{"formula": "Ni3SnN", "sg": "Pm-3m", "case": "-1.5% biaxial strain in the (111) plane", "xc": "HSE06", "lowest zone-centre optic mode frequency (negative when imaginary) [cm⁻¹]": 66.36}
{"formula": "trigonal NbMoSSe3", "sg": "P3m1", "xc": "optPBE-vdW", "lowest zone-centre optic mode frequency (negative when imaginary) [cm⁻¹]": 19.73}
{"formula": "rhombohedral ZnVF6", "sg": "R-3m", "xc": "PBEsol", "lowest zone-centre optic mode frequency (negative when imaginary) [cm⁻¹]": -134.8}
{"formula": "orthorhombic BeCd2O3", "sg": "Imm2", "case": "-2.4% equibiaxial strain in (001), other strain components zero", "xc": "MACE-MPA-0+D3(BJ) (machine-learned potential)", "lowest zone-centre optic mode frequency (negative when imaginary) [cm⁻¹]": 59.28}
{"formula": "rhombohedral Li2SnI6", "sg": "R-3", "xc": "vdW-DF3-opt2", "lowest zone-centre optic mode frequency (negative when imaginary) [cm⁻¹]": 50.55}
{"formula": "trigonal SrAg2Se2", "sg": "P-3m1", "xc": "BLYP", "lowest zone-centre optic mode frequency (negative when imaginary) [cm⁻¹]": 40.43}
{"formula": "rhombohedral Ti2NbTa3N6", "sg": "R3", "xc": "PBEsol", "lowest zone-centre optic mode frequency (negative when imaginary) [cm⁻¹]": 150.0, "300 K lattice-scattering resistivity in the basal plane [μΩ cm]": 17.13, "ρc (phonon-limited, 300 K) [μΩ cm]": 34.67, "electron-phonon coupling parameter": 0.348, "electronic MFP λe (T = 300 K) [nm]": 6.481}
{"formula": "orthorhombic YNiB2", "sg": "Amm2", "case": "+1.5% uniaxial deformation along [100]", "xc": "HSEsol", "lowest zone-centre optic mode frequency (negative when imaginary) [cm⁻¹]": 140.1}